Calculated properties

| Crystal | Space group | System | Method | Remark | Result |
|---|---|---|---|---|---|
| diamond(111) fully terminated by H, one H per top-layer C atom | - | ordered monolayer of the alkyne C14H26 (C-H* + R-C≡CH → C-CH=CHR*, R = dodecyl), 5.21 molecules/nm², 2 per cell | rev-vdW-DF2 | this kind of calculation missed its lab check | height of the monolayer's topmost atom above that of the uncoated surface, excluding hydrogen atoms 16.6 Å |
| H-passivated Si(001)-2×1 | - | band of the Ge-B stretch of BH2 bonded to two Ge (the lower in wavenumber of 2 such; one mode per cell) at the reacting site after the step BH3(g) + H* → BH2* + H2(g) (at a surface Ge atom next to Ge), simulation cell of 2.4 nm² | DFT-PBEsol | the product may have lower forms | harmonic wavenumber 371 1/cm |
| TiAl | P4/mmm | free-standing 1.39 nm thick (111) film, indices of the four-atom cell, 6 atomic layers | PBEsol on rescaled r2SCAN geometries | this method missed its lab check on elements' work functions | work function Φ 4.39 eV |
| gaseous Sn(NEtMe)3 | - | name: tris(ethylmethylamido)tin | binary-encounter-Bethe (BEB) theory on G0W0 levels//ωB97X-D3(BJ) | this method missed its lab check | peak value of the total electron ionisation cross-section Q_ion 40.2 Å² |
| Ir(Me-amd)(CO)2* → Ir(CH3NC(CH3)NCH2)(CO)2* + H* on Ir(111) with 7.4 Si nm⁻² preadsorbed | - | 1.61 nm² cell, Me-amd: N,N'-dimethylacetamidinate | RPBE//rev-vdW-DF2 | the surface itself rearranges | activation barrier relative to the adsorbed reactant 1.19 eV; transition-state energy relative to the gas-phase reactant -0.16 eV |
| In2O3 in the amorphous state | - | O atom (bonded to 4 In; 3.41 Å from the defect) at interstitial H (charge -1; as a hydroxyl; nearest metals In at 2.6 Å, In at 2.7 Å, In at 2.7 Å, In at 2.9 Å and In at 3.5 Å) | DFT (r2SCAN) | such values missed their lab check; a learned potential made the glass; it may ionize in a larger cell; metals trap two of the electrons, and in HSE06 such forms are almost never as stable as charge +1; includes a lasting rearrangement of the glass | ¹⁷O quadrupole coupling constant (C_Q) -1.43 MHz; quadrupolar asymmetry 0.65 |
| α-Al2O3 | R-3c | Zr on Al's site next to Zr on Al's site, charge -2, atom: Zr with 6 O at 2.11 to 2.27 Å and 1 Zr at 2.49 Å, part of the defect | r2SCAN ΔSCF | such values missed their lab check, which had only other elements | Zr 3d core-level binding energy shift relative to substitutional Zr on the Al site in charge state +1 -6.92 eV; initial-state contribution to the Zr 3d core-level shift relative to substitutional Zr on the Al site in charge state +1 -6.04 eV; core-hole screening contribution to the Zr 3d binding-energy shift with respect to substitutional Zr_Al with charge +1 -0.88 eV |
| amorphous In-Ga oxide (In:Ga = 1:5) | - | O atom (neighbours Ga at 1.78 Å (which has 4 O), Ga at 1.78 Å (4 O)), defect-free, quenched sample 6, 1 eV broadening, energy scale calibrated to ZnO's measured peak | r2SCAN with a full core hole | not checked against measurements; a learned potential made the glass | O K-edge absorption cross section at the 1st of 3 peaks 0.83 Mb; O K-edge XANES peak height (absolute cross section, 2nd of 3 peaks) 0.91 Mb; O K-edge absorption cross section at the 3rd of 3 peaks 0.52 Mb |